SiH<sub>2</sub>CH<sub>3</sub>* → CH<sub>3</sub>* + SiH<sub>2</sub>* on Mo(110) by harmonic transition-state theory on r2SCAN+rVV10//rev-vdW-DF2 (remark: the same calculation in rev-vdW-DF2 missed its lab check on barriers) -> log10 of the rate constant of the forward reaction in s⁻¹ at 200 °C 0.7, log10 of the rate constant of the forward reaction in s⁻¹ at 300 °C 2.6, log10 of the rate constant of the forward reaction in s⁻¹ at 400 °C 4.0, log10 of the reverse rate constant in s⁻¹ at 300 °C, per site at unit coverages 1.9
the reaction Ru(C2H5)Cp(CO)2* → Ru(cyclo[CCHCHCHCH])(C2H5)(CO)2* + H* on Ru(0001) by harmonic transition-state theory on RPBE//rev-vdW-DF2 -> log10 of the rate constant of the forward reaction in s⁻¹ at 200 °C 9.3, log10 of the rate constant of the forward reaction in s⁻¹ at 300 °C 10.0, log10 of the rate constant of the forward reaction in s⁻¹ at 400 °C 10.4, log10 of the reactive sticking coefficient at 300 °C -6.7